First-principles data

neutral Ca atom interacting with a neutral Ga atom in vacuum, lowest electronic state found, classical scattering by the repulsive part of the potential, by centre-of-mass energy
functional: scalar-relativistic PBE0
remark: not checked against measurements
MTCS at 100 eV: 3.70 Å²
MTCS at 300 eV: 2.11 Å²
MTCS at 1000 eV: 1.06 Å²
MTCS at 3000 eV: 0.532 Å²